Simulation summary

Compound & Symmetry & Functional & Result \\
\hline
monoclinic Rb3InS3 & C2/m & r2SCAN+rVV10 shifted to the HSE06 gap & RI (long-wavelength limit) 1.90; electronic dielectric constant 3.61; real part of the complex refractive index at 589 nm 1.97; Δn (long-wavelength limit) 0.071; refractive-index anisotropy at 589 nm 0.085; Abbe number 17 \\
Rb3TlCl6 & P21/c & r2SCAN+rVV10 shifted to the HSE06 gap & RI (long-wavelength limit) 1.73; electronic dielectric constant 3.01; real part of the complex refractive index at 589 nm 1.78; Δn (long-wavelength limit) 0.015; refractive-index anisotropy at 589 nm 0.016; Abbe number 22 \\
C16H13BrN2O2 & P-1 & r2SCAN+rVV10 shifted to the HSE06 gap & RI (long-wavelength limit) 1.77; electronic dielectric constant 3.12; real part of the complex refractive index at 589 nm 1.81; Δn (long-wavelength limit) 0.164; refractive-index anisotropy at 589 nm 0.183; Abbe number 27 \\
monoclinic H2SeBr6 & C2/c & r2SCAN+rVV10 shifted to the HSE06 gap & RI (long-wavelength limit) 2.28; electronic dielectric constant 5.19; real part of the complex refractive index at 589 nm 2.50; Δn (long-wavelength limit) 0.203; refractive-index anisotropy at 589 nm 0.299; Abbe number 6.5 \\
monoclinic Ti2Co2BiSb & Pm & r2SCAN shifted to the HSE06 gap & RI (long-wavelength limit) 4.34; electronic dielectric constant 18.9; real part of the complex refractive index at 589 nm 8.14; Δn (long-wavelength limit) 0.007; refractive-index anisotropy at 589 nm 0.119; threshold energy for direct absorption of 1 per micrometer 1.85 eV \\
monoclinic BiKrF7 & P21/c & r2SCAN+rVV10 shifted to the HSE06 gap & RI (long-wavelength limit) 1.64; electronic dielectric constant 2.68; real part of the complex refractive index at 589 nm 1.67; Δn (long-wavelength limit) 0.262; refractive-index anisotropy at 589 nm 0.288; Abbe number 28 \\
monoclinic C10H20F2N2O2Si2 & P21/c & r2SCAN+rVV10 shifted to the HSE06 gap & RI (long-wavelength limit) 1.59; electronic dielectric constant 2.53; real part of the complex refractive index at 589 nm 1.61; Δn (long-wavelength limit) 0.094; refractive-index anisotropy at 589 nm 0.103; Abbe number 53 \\
Fr2Li2CoO4 & P-1 & r2SCAN+U shifted to the HSE06 gap & RI (long-wavelength limit) 1.91; electronic dielectric constant 3.63; real part of the complex refractive index at 589 nm 1.98; Δn (long-wavelength limit) 0.070; refractive-index anisotropy at 589 nm 0.088; Abbe number 14 \\